Calculated properties

When Fe2CoPt in I-4m2, tetragonal is calculated with HISS (remark: doubtful: the cells may be in different spin or electronic states, so their differences needn't come from the stated change), the net spin moment is 2.3 μB/atom.
We ran PBEsol on W2Mo2Co in Cm, monoclinic and found that its longitudinal wave velocity of the polycrystalline aggregate is 5.459 km s⁻¹, its polycrystalline transverse sound velocity is 2.752 km s⁻¹ and its Debye temperature from elastic constants is 375.4 K.
When Cu2GeSe3 in Cmc2_1, orthorhombic is calculated with PBEsol (remark: without LO-TO splitting), the highest optical phonon frequency at Γ is 271 cm-1.
We ran r2SCAN on a (010)-oriented Au3In5Sn surface in Imm2, orthorhombic (film 13.9 angstroms in thickness) and found that its surface energy per unit area is 0.7 J/m².
When Ti2TaMo3 in P4mm is calculated with PET-OMAD-S (machine-learned potential), the c44 is 30.85 GPa, the Voigt-Reuss-Hill Poisson ratio ν_VRH is 0.382, the longitudinal wave velocity of the polycrystalline aggregate is 4.828 km s⁻¹, the polycrystalline transverse sound velocity is 2.107 km s⁻¹ and the Debye temperature from elastic constants is 282.4 K.
When a (010)-oriented Sr2Ir2Si surface in C2/c, monoclinic (film 9.2 angstroms in thickness) is calculated with r2SCAN, the average DOS within approximately ±0.2 eV of the Fermi level is 0.601 states/eV per atom.
When a (11-20) film of LaAg2Zn (about 11 Å thick (on the ordered crystal's own axes), with Au for the outermost Ag) is calculated with r2SCAN, the average DOS within approximately ±0.2 eV of the Fermi level is 0.713 states/eV per atom.
We ran OFR2 on ScAuGa in P-62m, hexagonal and found that its average DOS within approximately ±0.4 eV of the Fermi level is 0.318 states/eV per atom.
We ran LDA on Ti substituting for Bi in Li2YBiTe4 in P2/m (1 in 4) and found that its net magnetic moment of the simulation cell (spin only) is 1 Bohr magnetons and its highest spin moment of any atom is 0.958 Bohr magnetons.
When PdIn2 in Fddd, orthorhombic is calculated with vdW-DF3-opt2, the average DOS within approximately ±0.4 eV of the Fermi level is 0.363 states/eV per atom.
We ran HSE06 on an antimony atom occupying a selenium lattice site (8-fold site) in ZrSe2 in P4/nmm, tetragonal (substitution level 1/16) (remark: doubtful: it includes the strain energy of another functional's geometry) and found that its ΔE_sub is 2.3 eV.
We ran LDA on B4P3N in Imm2 and found that its average electron effective mass is 0.38 m₀.
We ran PBEsol on a (100)-oriented Cs2ReFBr5 surface in I4mm, tetragonal (film 11.2 angstroms in thickness) (remark: not the ground state) and found that its net spin moment is 0.3 μB/atom.
When a (010)-oriented LiMgCl2Br surface in P2_1/m, monoclinic (film 11.3 angstroms in thickness) is calculated with PBEsol, the electron affinity χ is 2.4 eV.
When the (11-20) surface of YCu3P2 in P-3m1 (3.9 Å film) is calculated with r2SCAN, the valence band maximum below the vacuum level is 4.4 eV.
We ran PBEsol on a (010)-oriented YScGe2 surface in Pmc2_1, orthorhombic (film 16.7 angstroms in thickness) and found that its work function φ is 3.5 eV.